Simulation summary

CsInS2 (space group #166) by PET-OMAD-S (machine-learned potential) (remark: without LO-TO splitting) → highest Γ-point phonon frequency 276 cm⁻¹